## ZrMoSi (Pnma), (010) surface, 3.5 Å film
mBEEF results
density of states within about 0.2 eV of the Fermi level: 0.682 states/eV per atom